Simulation summary

PBEsol+D3(BJ) predicts that triclinic C2H8ClNOSi (P-1) (remark: doubtful: it includes the strain energy of another functional's geometry) has a formation energy of -0.36 eV atom⁻¹.
rSCAN gives rhombohedral ordered Hg0.4Zn0.6Te (R3m) (remark: doubtful: it includes the strain energy of another functional's geometry) a formation energy of -0.39 eV atom⁻¹.